First-principles data

1. Bi6ZnO4(AsO4)4 in P1: r2SCAN electron effective mass 1.20 m₀
2. FeNi3Li3O8 in P-1, no. 2: r²SCAN+U electron effective mass 2.90 m₀
3. UBa2Li2N4 in C2/m, no. 12: r2SCAN electron effective mass 3.20 m₀
4. RbCu2TaTe4 in Ama2: r²SCAN+rVV10 electron effective mass 2.00 m₀
5. Cd3Zn3B4O12 in R3, no. 146: r2SCAN electron effective mass 0.41 m₀
6. Na2PmDyTe4 in P2/m: r²SCAN+rVV10 electron effective mass 0.47 m₀
7. C10H9N3O2 in P21, no. 4: r²SCAN+rVV10 electron effective mass 6.10 m₀
8. PaGa2BaBr8 in P2/m, no. 10: r²SCAN+rVV10 electron effective mass 8.80 m₀
9. Ga2SrTe2Se2 in Cccm, no. 66: r²SCAN+rVV10 electron effective mass 0.33 m₀
10. C16H17ClN4OS in P-1, no. 2: r²SCAN+rVV10 electron effective mass 9.60 m₀
11. Er2S3 in Pnma, no. 62: r2SCAN electron effective mass 0.45 m₀
12. MoSrAsO6 in P312, no. 149: r²SCAN+U electron effective mass 6.10 m₀